Relaxed structures from a DFT study of a Si dangling bond (backed by one Ge, one O and one Si) near the interface of HfO2/SiO2 on Si0.5Ge0.5(001) strained to Si

They can include metastable forms and reference structures, such as a clean host or a free molecule. Learned potentials proposed many of the starting structures, and made any amorphous part.

A reaction's end (FGe40H4Hf33O130Si82, net moment 1 μB), relaxed in r2SCAN:
290
Lattice="10.8885 0 0 0 10.8885 0 1.0953 -0.3708 38.3968" pbc="T T T"
O 2.828 2.718 0.062
Si 4.019 3.83 0.143
O 8.297 8.096 0.127
Si 1.567 1.712 0.247
Si 1.94 6.998 0.226
Si 9.45 9.238 0.151
Si 7.202 6.924 0.343
Si 4.003 9.383 0.271
Si 7.484 1.778 0.407
Si 9.113 3.595 0.437
Si 2.797 0.065 1.502
Si 5.635 2.713 1.533
Si 0.191 8.069 1.455
Ge 5.591 8.176 1.548
Si 8.457 0.015 1.58
Si 3.007 5.448 1.583
Ge 0.055 2.761 1.686
Si 8.296 5.373 1.698
Si 4.238 1.348 2.902
Si 9.746 6.757 2.946
Ge 1.519 9.481 2.894
Ge 6.997 9.569 2.946
Ge 1.536 4.16 2.982
Ge 4.292 6.801 3.033
Ge 9.73 1.288 3.114
Ge 6.907 4.05 3.064
Si 2.902 2.709 4.315
Si 8.367 8.139 4.309
Si 5.564 -0.006 4.352
Si 8.339 2.705 4.439
Si 0.151 5.453 4.42
Si 2.905 8.192 4.378
Ge 5.614 5.447 4.51
Ge 0.237 10.808 4.47
Ge 6.959 1.322 5.77
Ge 1.597 1.379 5.814
Ge 4.172 4.056 5.809
Si 9.705 4.068 5.805
Ge 1.551 6.809 5.768
Ge 7.046 6.843 5.832
Si 4.257 9.525 5.786
Ge 9.657 9.471 5.801
Si 2.936 -0.009 7.212
Si 8.336 -0.006 7.196
Ge 5.602 2.708 7.207
Si 11.042 2.704 7.205
Si 8.376 5.422 7.216
Si 2.885 5.47 7.218
Ge 11.058 8.134 7.234
Si 5.6 8.169 7.207
Si 9.681 1.339 8.583
Ge 4.25 1.356 8.647
Ge 1.537 4.084 8.589
Ge 6.983 4.087 8.619
Si 4.26 6.791 8.597
Ge 1.553 9.534 8.618
Ge 7.004 9.512 8.601
Ge 9.68 6.78 8.661
Si 10.989 -0.038 9.985
Si 8.33 2.675 9.995
Si 2.931 2.786 10.021
Si 5.583 5.432 10.016
Si 2.933 8.152 9.995
Ge 5.664 0.003 10.06
Ge 11.067 5.416 10.083
Si 8.343 8.174 10.061
Ge 1.532 1.348 11.256
Ge 9.61 4.048 11.429
Ge 1.58 6.835 11.443
Ge 6.959 6.783 11.412
Ge 4.287 9.494 11.426
Ge 7.023 1.37 11.52
Si 4.287 4.098 11.469
Si 9.673 9.523 11.463
Si 2.911 0.067 12.674
Ge 11.036 2.621 12.736
Si 2.963 5.495 12.844
Si 11.045 8.169 12.825
Si 8.326 -0.07 12.938
Si 5.614 2.731 12.904
Si 8.287 5.442 12.855
Ge 5.658 8.155 12.935
Ge 1.54 4.06 14.036
Ge 1.603 9.588 14.06
Si 4.232 1.299 14.177
Si 9.685 6.801 14.184
Ge 9.732 1.267 14.277
Ge 6.951 4.098 14.351
Ge 4.193 6.866 14.396
Ge 7.022 9.504 14.498
Si 2.629 2.501 15.401
Si 10.891 5.206 15.38
Si 0.533 0.171 15.546
Si 8.691 2.95 15.536
Si 5.048 10.429 15.54
Si 3.253 8.78 15.561
Si 5.824 5.758 15.688
Si 8.257 7.814 15.795
O 1.554 1.386 15.922
O 9.808 4.087 15.955
O 7.048 6.761 16.079
H 0.762 5.855 16.467
O 3.084 3.296 16.734
H 5.296 0.022 16.928
O 8.175 2.176 16.866
O 11.203 10.254 16.947
O 2.491 8.677 17.026
O 5.094 5.434 17.093
O 8.952 8.051 17.259
Si 1.292 9.36 17.918
O 6.506 3.588 18.187
Si 2.607 3.355 18.293
O 10.047 5.887 18.318
Si 7.866 2.724 18.371
O 1.087 3.966 18.382
Si 5.325 4.652 18.491
Si 9.805 7.475 18.541
O 11.245 8.214 18.556
O 9.255 3.452 18.822
O 2.687 1.863 18.877
O 3.842 4.178 18.973
Si 10.528 4.478 18.997
O 1.973 10.247 19.071
O 7.411 1.532 19.328
O 5.957 5.578 19.645
Si 2.09 0.762 19.894
O 9.013 7.742 19.946
O 0.593 1.299 20.237
O 6.682 10.082 20.325
Si 7.543 0.556 20.608
O 10.764 4.737 20.553
O 9.149 0.296 20.73
O 2.97 0.6 21.221
Si 6.424 5.206 21.163
Si 10.4 1.057 21.396
O 7.869 4.536 21.384
Si 9.227 8.012 21.549
Hf 6.019 8.825 21.687
O 5.319 4.173 21.781
O 6.436 6.686 21.838
O 10.417 8.964 21.863
O 7.112 1.211 22.005
O 3.283 5.769 21.987
O 4.16 8.24 22.128
O 10.048 2.442 22.23
Hf 9.748 4.484 22.184
O 9.348 6.599 22.391
O 7.906 8.605 22.388
O 2.892 3.153 22.506
Si 3.919 4.384 22.535
O 1.574 7.705 22.472
O 11.032 0.29 22.672
Si 3.045 7.207 22.681
O 5.394 10.309 22.93
Hf 3.191 1.05 23.152
Hf 0.715 9.243 23.446
O 11.328 4.833 23.472
O 2.604 9.964 23.613
Hf 7.626 6.679 23.679
Hf 6.608 0.866 23.905
O 4.939 1.988 23.933
O 1.612 1.823 24.057
O 6.507 5.048 24.132
O 3.866 4.634 24.183
Hf 10.459 1.554 24.313
O 8.435 2.005 24.338
O 8.895 4.888 24.27
O 5.911 7.664 24.336
O 3.39 7.249 24.353
Hf 1.875 3.842 24.513
Hf 4.452 9.231 24.489
O 11.493 7.841 24.98
Hf 10.464 6.045 25.083
O 8.774 7.476 25.126
O 10.662 10.608 25.055
O 6.244 10.167 25.245
Hf 7.523 3.632 25.339
Hf 5.075 5.957 25.305
O 3.74 0.353 25.378
O 11.034 3.102 25.587
O 1.423 5.5 25.792
O 6.613 1.695 25.889
Hf 4.576 2.221 26.077
O 2.749 3.026 26.228
O 5.613 4.038 26.234
Hf 2.186 7.338 26.343
O 3.746 8.794 26.374
O 6.736 6.288 26.633
O 3.798 6.056 26.823
O 9.834 6.013 26.949
O 8.626 9.785 26.856
Hf 6.834 -0.252 27.125
Hf 8.329 7.602 27.133
Hf 10.543 10.445 27.118
O 1.485 0.796 27.163
O 8.025 3.78 27.221
O 1.303 9.138 27.192
O 9.946 1.481 27.331
Hf 3.037 10.488 27.259
Hf 0.973 2.735 27.51
O 4.72 0.888 27.677
O 6.538 8.803 27.9
Hf 6.537 4.933 28.219
O 1.977 6.926 28.386
O 9.99 7.956 28.369
O 7.301 1.148 28.516
O 10.413 3.937 28.531
O 2.277 3.816 28.648
Hf 8.902 2.515 28.692
O 4.942 3.662 28.747
Hf 3.408 5.496 28.816
O 8.052 6.181 28.869
Hf 9.988 5.871 29.11
O 5.263 6.395 29.175
O 2.8 9.728 29.207
O 10.639 10.366 29.172
Hf 0.85 8.535 29.308
Hf 5.629 1.886 29.536
O 0.951 1.901 29.636
O 7.329 3.491 29.724
Hf 5.824 8.329 29.76
O 5.463 10.489 29.957
O 3.76 1.518 30.22
O 11.133 6.947 30.442
Hf 2.384 2.993 30.545
O 9.299 1.9 30.586
O 2.954 5.149 30.695
O 7.472 8.195 30.678
Hf 10.928 0.524 30.898
Hf 3.665 10.366 30.858
O 9.566 4.697 31.077
O 0.89 9.412 31.184
O 4.504 8.512 31.277
O 5.894 2.477 31.561
Hf 7.967 3.245 31.718
O 1.911 0.973 31.902
O 1.099 3.756 31.958
Si 10.623 4.551 32.289
Si 7.816 8.396 32.251
O 3.562 3.437 32.368
O 7.087 4.894 32.421
O 9.271 7.839 32.529
Hf 11.284 7.91 32.49
O 9.968 0.172 32.63
O 2.416 7.286 32.623
O 7.589 9.958 32.572
Si 4.84 2.585 32.811
Hf 2.596 5.306 32.772
O 3.032 9.839 32.892
O 7.853 1.719 32.969
O 11.263 5.854 32.974
O 4.225 1.108 33.142
O 6.622 7.563 33.052
Si 8.473 0.257 33.232
Si 2.705 0.478 33.264
O 4.771 6.002 33.317
O 9.809 3.601 33.38
Si 6.414 5.948 33.41
Hf 4.224 8.103 33.434
O 5.449 3.27 34.167
O 11.217 8.738 34.308
H 5.137 9.482 34.279
O 1.921 0.78 34.614
O 2.427 5.137 34.747
O 7.21 5.813 34.843
O 8.317 0.055 34.857
Si 10.007 3.43 35.029
O 3.395 7.564 35.192
O 11.52 2.874 35.425
O 8.815 2.508 35.586
O 9.672 4.902 35.603
O 9.264 7.46 35.62
Si 1.968 1.94 35.737
O 3.508 2.499 35.689
Si 5.132 2.759 35.684
Si 2.425 6.398 35.747
Si 10.772 8.111 35.702
Si 8.512 6.036 35.779
Si 7.841 1.224 35.851
O 6.237 1.564 35.87
O 11.81 6.933 36.095
O 5.44 3.767 36.956
O 10.831 9.183 36.977
O 1.865 1.236 37.214
O 2.844 5.823 37.24
O 7.908 5.922 37.303
O 8.195 0.76 37.364
F 5.767 9.623 37.367
H 10.708 3.669 37.522
O 4.002 7.897 38.252

A reaction's end (FGe40H4Hf33O130Si82, net moment 1 μB), relaxed in r2SCAN:
290
Lattice="10.8885 0 0 0 10.8885 0 1.0953 -0.3708 38.3968" pbc="T T T"
O 2.846 2.717 0.024
O 8.398 8.006 0.05
Si 9.473 9.225 0.147
Si 4.03 3.834 0.182
Si 1.589 1.713 0.271
Si 1.967 7.012 0.27
Si 4.049 9.385 0.31
Si 7.527 1.923 0.409
Si 9.174 3.675 0.445
Si 7.238 6.919 0.36
H 7.023 10.453 0.595
Si 8.277 10.811 1.444
Si 2.828 0.07 1.513
Si 0.215 8.09 1.467
Si 5.66 2.743 1.566
Si 3.004 5.436 1.604
Ge 5.64 8.175 1.578
Ge 0.054 2.734 1.695
Si 8.312 5.395 1.739
Si 4.275 1.341 2.923
Ge 1.541 9.494 2.914
Ge 1.543 4.127 3.01
Ge 4.304 6.796 3.046
Si 9.777 6.77 2.978
Ge 9.657 1.27 3.096
Ge 6.92 4.074 3.106
Ge 7.029 9.505 3.068
Si 2.925 2.693 4.33
Si 5.579 -0.02 4.386
Si 0.172 5.443 4.433
Si 8.41 8.104 4.389
Si 2.92 8.191 4.379
Ge 0.206 10.807 4.444
Si 8.333 2.705 4.451
Ge 5.615 5.457 4.532
Ge 6.972 1.318 5.798
Ge 1.591 1.367 5.81
Ge 4.186 4.046 5.832
Si 9.715 4.059 5.818
Ge 1.573 6.804 5.783
Si 4.263 9.513 5.81
Ge 9.687 9.468 5.846
Ge 7.055 6.821 5.88
Si 2.931 -0.019 7.213
Si 8.352 -0.01 7.209
Ge 5.612 2.699 7.221
Si 11.055 2.696 7.209
Si 8.389 5.4 7.239
Si 2.9 5.464 7.223
Si 5.612 8.165 7.227
Ge 11.086 8.122 7.251
Si 9.697 1.332 8.598
Ge 1.549 4.079 8.598
Ge 6.995 4.07 8.642
Si 4.272 6.781 8.613
Ge 1.57 9.524 8.641
Ge 7.018 9.511 8.618
Ge 4.252 1.346 8.655
Ge 9.694 6.771 8.676
Si 11.003 -0.046 9.994
Si 8.345 2.664 10.005
Si 2.941 2.78 10.02
Si 5.597 5.423 10.023
Si 2.951 8.143 10.007
Ge 5.67 -0.002 10.061
Ge 11.079 5.407 10.086
Si 8.358 8.169 10.062
Ge 1.546 1.342 11.264
Ge 9.625 4.038 11.438
Ge 6.973 6.779 11.418
Ge 4.302 9.489 11.438
Ge 7.034 1.36 11.527
Si 4.298 4.088 11.474
Ge 1.592 6.826 11.452
Si 9.685 9.515 11.472
Si 2.926 0.06 12.672
Ge 11.049 2.613 12.734
Si 8.304 5.439 12.845
Si 2.977 5.486 12.846
Si 11.06 8.164 12.829
Si 8.338 -0.077 12.942
Si 5.625 2.721 12.903
Ge 5.673 8.147 12.935
Ge 1.554 4.05 14.04
Ge 1.618 9.585 14.067
Si 4.247 1.288 14.18
Si 9.697 6.795 14.187
Ge 9.746 1.262 14.283
Ge 6.967 4.097 14.341
Ge 4.209 6.855 14.4
Ge 7.034 9.498 14.503
Si 2.644 2.488 15.395
Si 10.903 5.199 15.373
Si 0.548 0.169 15.544
Si 8.706 2.956 15.519
Si 5.057 10.415 15.542
Si 3.269 8.767 15.556
Si 5.845 5.75 15.676
Si 8.264 7.809 15.789
O 1.57 1.38 15.945
O 9.821 4.085 15.974
O 7.06 6.754 16.102
H 0.769 5.848 16.466
O 3.107 3.283 16.737
H 5.296 0.008 16.933
O 8.175 2.192 16.859
O 2.506 8.664 17.034
O 11.215 10.254 16.957
O 5.123 5.406 17.091
O 8.959 8.046 17.266
Si 1.305 9.35 17.907
Si 2.624 3.347 18.283
O 6.509 3.562 18.26
O 10.06 5.882 18.337
Si 7.883 2.714 18.363
O 1.101 3.95 18.391
Si 5.331 4.642 18.489
Si 9.818 7.473 18.531
O 11.255 8.214 18.572
O 9.266 3.442 18.843
O 2.708 1.861 18.892
O 3.847 4.178 18.983
Si 10.543 4.466 18.985
O 1.986 10.23 19.08
O 7.466 1.497 19.313
O 5.95 5.581 19.653
Si 2.102 0.749 19.879
O 9.03 7.73 19.956
O 0.606 1.287 20.24
O 6.701 10.068 20.326
Si 7.566 0.543 20.599
O 10.778 4.717 20.554
O 9.165 0.262 20.768
O 2.974 0.59 21.224
Si 6.424 5.19 21.156
Si 10.421 1.038 21.397
O 7.872 4.534 21.406
Si 9.238 7.992 21.55
Hf 6.038 8.803 21.662
O 5.329 4.152 21.79
O 6.426 6.664 21.855
O 10.416 8.95 21.898
O 7.12 1.208 21.993
O 3.299 5.76 22.002
O 10.062 2.421 22.242
Hf 9.76 4.468 22.163
O 4.182 8.237 22.209
O 9.364 6.583 22.407
O 7.905 8.576 22.388
O 2.891 3.147 22.515
Si 3.931 4.368 22.538
O 1.587 7.693 22.488
O 11.065 0.279 22.678
Si 3.054 7.188 22.705
O 5.428 10.285 22.92
Hf 3.19 1.039 23.137
O 11.332 4.819 23.479
Hf 0.728 9.234 23.453
O 2.618 9.957 23.626
Hf 7.629 6.647 23.67
Hf 6.618 0.855 23.882
O 4.946 1.969 23.926
O 1.623 1.814 24.069
O 3.879 4.608 24.193
O 6.512 5.02 24.154
Hf 10.47 1.542 24.3
O 8.445 1.99 24.346
O 8.901 4.873 24.284
O 3.389 7.216 24.38
O 5.922 7.63 24.368
Hf 1.883 3.831 24.509
Hf 4.474 9.202 24.466
O 11.502 7.834 24.993
Hf 10.472 6.038 25.069
O 8.775 7.464 25.121
O 10.671 10.603 25.071
O 6.256 10.155 25.236
Hf 7.543 3.616 25.346
Hf 5.082 5.935 25.317
O 3.754 0.345 25.388
O 11.038 3.081 25.594
O 1.422 5.487 25.8
O 6.622 1.68 25.889
Hf 4.584 2.21 26.061
O 2.756 3.014 26.234
O 5.628 4.022 26.264
Hf 2.195 7.325 26.343
O 3.755 8.78 26.366
O 6.741 6.283 26.653
O 3.801 6.035 26.839
O 9.831 6.004 26.942
O 8.638 9.78 26.859
Hf 6.853 -0.237 27.101
Hf 8.338 7.598 27.118
Hf 10.559 10.424 27.125
O 1.493 0.781 27.179
O 8.038 3.768 27.238
O 1.321 9.127 27.201
Hf 3.057 10.482 27.238
O 9.963 1.459 27.366
Hf 0.98 2.722 27.493
O 4.731 0.893 27.687
O 6.536 8.82 27.896
Hf 6.55 4.926 28.223
O 10.015 7.959 28.349
O 1.983 6.911 28.402
O 7.307 1.142 28.531
O 10.432 3.923 28.53
O 2.283 3.804 28.648
Hf 8.918 2.506 28.708
O 4.946 3.672 28.783
Hf 3.419 5.484 28.823
O 8.064 6.185 28.876
Hf 9.997 5.866 29.082
O 5.267 6.395 29.179
O 2.813 9.727 29.198
O 10.661 10.344 29.209
Hf 0.876 8.523 29.311
Hf 5.64 1.891 29.542
O 0.974 1.875 29.671
O 7.34 3.481 29.735
Hf 5.808 8.333 29.728
O 5.452 10.489 29.994
O 3.773 1.513 30.23
O 11.109 6.951 30.445
Hf 2.404 2.981 30.526
O 9.329 1.9 30.602
O 2.954 5.129 30.709
O 7.422 8.206 30.708
Hf 10.944 0.504 30.915
Hf 3.648 10.368 30.852
O 9.575 4.692 31.047
O 4.444 8.477 31.226
O 0.965 9.374 31.219
O 5.886 2.528 31.573
Hf 7.97 3.259 31.724
O 1.988 0.869 31.93
O 1.094 3.707 31.96
Si 10.618 4.526 32.259
Si 7.751 8.407 32.277
O 3.533 3.392 32.398
O 7.115 4.939 32.412
O 9.213 7.845 32.537
Hf 11.205 7.884 32.476
O 9.922 0.1 32.602
O 2.433 7.23 32.597
O 7.505 9.955 32.648
Si 4.865 2.62 32.848
Hf 2.553 5.201 32.784
O 7.841 1.708 32.937
O 11.277 5.827 32.941
O 3.254 9.852 33.03
O 6.54 7.597 33.095
Si 8.449 0.254 33.247
O 4.298 1.136 33.221
Si 2.788 0.489 33.319
O 4.759 5.956 33.27
Hf 4.095 7.966 33.303
O 9.798 3.602 33.35
Si 6.409 5.945 33.427
O 5.456 3.348 34.184
O 11.221 8.723 34.272
O 1.951 0.786 34.631
O 2.474 5.196 34.748
O 7.209 5.84 34.846
O 8.307 0.095 34.873
Si 10.011 3.458 35.013
O 3.444 7.614 35.154
O 11.521 2.882 35.385
O 8.777 2.571 35.508
O 9.694 4.941 35.554
O 9.274 7.476 35.585
O 3.501 2.552 35.661
Si 5.129 2.808 35.708
Si 10.78 8.13 35.7
Si 7.829 1.291 35.849
O 6.212 1.58 35.816
Si 1.974 1.96 35.759
Si 8.521 6.055 35.794
Si 2.468 6.447 35.77
O 11.845 6.963 36.048
O 5.459 3.784 36.977
O 10.851 9.196 36.955
O 1.88 1.255 37.217
O 2.889 5.88 37.238
O 7.927 5.919 37.303
F 5.761 9.595 37.35
O 8.207 0.921 37.358
H 10.758 3.764 37.525
O 4.05 7.894 38.278

A reaction's end (FGe40H4Hf33O130Si82, net moment 1 μB), relaxed in r2SCAN:
290
Lattice="10.8885 0 0 0 10.8885 0 1.0953 -0.3708 38.3968" pbc="T T T"
O 2.83 2.715 0.051
Si 4.019 3.828 0.137
O 8.293 8.096 0.112
Si 9.451 9.233 0.137
Si 1.572 1.705 0.243
Si 1.932 6.99 0.213
Si 4.005 9.388 0.177
Si 7.19 6.931 0.334
Si 7.481 1.777 0.395
Si 9.11 3.595 0.424
Si 0.188 8.065 1.444
Si 2.813 0.047 1.471
Si 5.635 2.712 1.526
Ge 5.575 8.2 1.516
Si 8.459 0.014 1.566
Si 3.005 5.448 1.572
Ge 0.054 2.762 1.671
Si 8.289 5.375 1.682
Si 4.234 1.342 2.884
Si 9.741 6.756 2.932
Ge 1.522 9.483 2.871
Ge 6.991 9.571 2.926
Ge 1.534 4.16 2.968
Ge 4.291 6.815 3.007
Ge 9.728 1.292 3.1
Ge 6.905 4.052 3.053
Si 5.562 -0.005 4.336
Si 2.898 2.705 4.298
Si 8.36 8.139 4.291
Si 8.337 2.707 4.427
Si 0.149 5.454 4.406
Si 2.903 8.195 4.361
Ge 0.238 10.808 4.449
Ge 5.608 5.456 4.488
Ge 6.956 1.323 5.754
Ge 1.594 1.378 5.799
Ge 4.17 4.059 5.787
Si 9.703 4.07 5.791
Ge 1.55 6.811 5.751
Ge 7.042 6.844 5.816
Si 4.256 9.526 5.77
Ge 9.655 9.473 5.78
Si 2.934 -0.009 7.196
Si 8.335 -0.006 7.179
Ge 5.6 2.712 7.189
Si 11.041 2.704 7.189
Si 8.374 5.423 7.2
Si 2.883 5.471 7.201
Ge 11.056 8.136 7.216
Si 5.598 8.17 7.191
Si 9.68 1.339 8.567
Ge 4.249 1.358 8.63
Ge 1.536 4.085 8.573
Ge 6.981 4.088 8.603
Si 4.258 6.791 8.581
Ge 9.679 6.782 8.645
Ge 1.551 9.535 8.602
Ge 7.003 9.513 8.584
Ge 5.663 0.005 10.043
Si 10.988 -0.037 9.969
Si 8.328 2.676 9.979
Si 2.929 2.787 10.005
Si 5.582 5.432 10
Si 2.931 8.152 9.979
Si 8.342 8.175 10.044
Ge 11.066 5.417 10.066
Ge 1.531 1.348 11.24
Ge 9.609 4.049 11.412
Ge 1.578 6.835 11.428
Ge 6.957 6.784 11.396
Ge 4.286 9.495 11.409
Si 9.671 9.524 11.448
Ge 7.022 1.371 11.504
Si 4.286 4.099 11.454
Si 2.91 0.067 12.658
Ge 11.035 2.621 12.72
Si 8.286 5.443 12.838
Si 2.961 5.496 12.829
Si 11.044 8.17 12.809
Si 8.325 -0.069 12.922
Si 5.612 2.731 12.888
Ge 5.657 8.155 12.92
Ge 1.539 4.06 14.021
Ge 1.603 9.588 14.044
Si 4.231 1.299 14.162
Si 9.684 6.802 14.169
Ge 9.731 1.268 14.262
Ge 6.95 4.099 14.332
Ge 4.192 6.865 14.383
Ge 7.022 9.504 14.483
Si 2.628 2.501 15.386
Si 10.89 5.206 15.363
Si 0.532 0.172 15.53
Si 8.69 2.952 15.518
Si 3.252 8.779 15.545
Si 5.047 10.429 15.524
Si 5.825 5.757 15.673
Si 8.257 7.814 15.781
O 1.553 1.385 15.908
O 9.805 4.089 15.94
O 7.047 6.762 16.064
H 0.76 5.856 16.451
O 3.083 3.296 16.72
O 8.17 2.181 16.848
H 5.295 0.022 16.912
O 11.202 10.254 16.932
O 2.49 8.677 17.011
O 5.101 5.428 17.081
O 8.95 8.05 17.246
Si 1.291 9.36 17.902
O 6.498 3.575 18.189
Si 2.605 3.355 18.279
O 10.047 5.887 18.306
Si 7.865 2.72 18.356
O 1.084 3.963 18.368
Si 5.324 4.649 18.481
Si 9.804 7.474 18.527
O 11.244 8.215 18.543
O 9.252 3.452 18.807
O 2.688 1.864 18.866
O 3.838 4.182 18.96
Si 10.526 4.476 18.983
O 1.974 10.247 19.056
O 7.425 1.517 19.307
O 5.957 5.575 19.634
Si 2.091 0.761 19.88
O 9.015 7.739 19.935
O 0.594 1.296 20.225
O 6.687 10.076 20.312
O 10.763 4.732 20.541
Si 7.548 0.55 20.594
O 9.153 0.288 20.725
O 2.971 0.597 21.208
Si 6.426 5.201 21.151
Si 10.404 1.052 21.386
O 7.871 4.532 21.374
Si 9.229 8.007 21.538
Hf 6.024 8.82 21.672
O 5.321 4.168 21.771
O 6.438 6.681 21.829
O 10.42 8.959 21.852
O 7.113 1.21 21.988
O 3.286 5.765 21.977
O 4.166 8.237 22.126
O 10.051 2.437 22.22
Hf 9.751 4.48 22.172
O 9.35 6.595 22.381
O 7.908 8.6 22.378
O 2.893 3.15 22.495
Si 3.922 4.379 22.525
O 1.578 7.701 22.461
O 11.037 0.285 22.662
Si 3.048 7.201 22.672
O 5.4 10.305 22.914
Hf 3.192 1.047 23.138
Hf 0.718 9.238 23.434
O 11.329 4.829 23.462
O 2.606 9.96 23.6
Hf 7.629 6.674 23.669
Hf 6.611 0.864 23.888
O 4.941 1.984 23.917
O 1.614 1.819 24.046
O 6.511 5.043 24.126
O 3.87 4.628 24.174
Hf 10.462 1.55 24.302
O 8.438 2.001 24.327
O 8.897 4.883 24.26
O 3.392 7.241 24.344
O 5.915 7.657 24.33
Hf 1.877 3.839 24.503
Hf 4.457 9.225 24.471
O 11.494 7.835 24.968
O 10.663 10.605 25.047
Hf 10.465 6.04 25.074
O 8.773 7.469 25.12
O 6.249 10.165 25.228
Hf 7.526 3.627 25.332
Hf 5.079 5.951 25.298
O 3.745 0.349 25.362
O 11.036 3.096 25.578
O 1.424 5.495 25.782
O 6.615 1.692 25.874
Hf 4.578 2.218 26.06
O 2.751 3.022 26.218
O 5.615 4.033 26.228
Hf 2.19 7.334 26.329
O 3.748 8.791 26.356
O 6.736 6.285 26.633
O 3.801 6.051 26.815
O 9.835 6.007 26.941
O 8.629 9.776 26.851
Hf 6.838 -0.254 27.108
Hf 8.331 7.597 27.129
Hf 10.546 10.44 27.109
O 1.487 0.791 27.156
O 8.024 3.777 27.216
O 1.307 9.134 27.177
Hf 3.043 10.486 27.24
O 9.948 1.474 27.324
Hf 0.976 2.732 27.5
O 4.719 0.891 27.664
O 6.525 8.809 27.889
Hf 6.541 4.933 28.22
O 1.984 6.923 28.371
O 9.998 7.95 28.358
O 7.3 1.144 28.506
O 10.415 3.932 28.524
O 2.278 3.816 28.637
Hf 8.902 2.511 28.683
O 4.943 3.669 28.754
Hf 3.416 5.494 28.808
O 8.061 6.174 28.867
Hf 9.997 5.868 29.101
O 5.265 6.403 29.174
O 2.821 9.712 29.182
O 10.646 10.357 29.166
Hf 0.865 8.53 29.291
Hf 5.627 1.877 29.53
O 0.956 1.898 29.628
O 7.333 3.485 29.719
Hf 5.814 8.347 29.755
O 5.448 10.501 29.954
O 3.755 1.518 30.212
O 11.152 6.946 30.428
Hf 2.387 2.998 30.534
O 9.305 1.892 30.575
O 7.489 8.237 30.628
O 2.944 5.153 30.685
Hf 10.933 0.522 30.884
Hf 3.643 10.364 30.85
O 9.574 4.694 31.074
O 0.944 9.414 31.165
O 4.511 8.535 31.293
O 5.903 2.457 31.556
Hf 7.974 3.24 31.711
O 1.918 0.974 31.895
O 1.107 3.747 31.961
Si 7.84 8.402 32.204
O 3.583 3.445 32.35
Si 10.633 4.551 32.285
O 7.07 4.871 32.415
O 9.306 7.864 32.466
Hf 11.309 7.913 32.472
O 9.978 0.158 32.617
O 2.444 7.282 32.619
O 7.595 9.954 32.564
Si 4.851 2.585 32.804
Hf 2.611 5.302 32.767
O 3.037 9.852 32.915
O 7.87 1.715 32.964
O 11.278 5.858 32.956
O 6.672 7.541 32.99
Si 8.484 0.25 33.223
O 4.226 1.116 33.151
Si 2.703 0.496 33.264
O 4.774 6.034 33.322
O 9.815 3.608 33.379
Si 6.421 5.955 33.389
Hf 4.197 8.124 33.464
O 5.452 3.273 34.162
O 11.225 8.721 34.297
F 5.235 9.425 34.442
O 1.909 0.797 34.608
O 2.417 5.122 34.737
O 8.325 0.054 34.85
O 7.201 5.817 34.828
Si 10.004 3.437 35.029
O 3.337 7.56 35.204
O 11.515 2.884 35.429
O 8.812 2.509 35.583
O 9.657 4.907 35.599
O 9.245 7.469 35.596
Si 1.964 1.951 35.738
O 3.508 2.503 35.682
Si 5.132 2.759 35.676
Si 2.389 6.375 35.748
Si 10.761 8.1 35.689
Si 7.84 1.224 35.839
Si 8.498 6.043 35.769
O 6.231 1.555 35.854
O 11.769 6.899 36.088
O 5.446 3.762 36.949
O 10.831 9.175 36.96
O 1.866 1.236 37.208
O 2.809 5.798 37.238
O 7.893 5.935 37.291
H 5.699 9.561 37.333
O 8.173 0.752 37.356
H 10.703 3.672 37.51
O 3.986 7.879 38.218
